{"formula": "Y3Ru2Zn4", "sg": "C2/m", "case": "+2% biaxial strain in the (001) plane", "xc": "HSEsol", "calculated band gap [eV]": 0.00}